First-principles data

[DFT-r2SCAN] Cd3S4Te2Zn3 (space group Cm, no. 8), Cd_Te[0] defect (next to 1 Cd and 3 Zn), 36-atom cell: average outward displacement of the defect's nearest neighbors = -0.071 Å, maximum host-atom displacement = 0.654 Å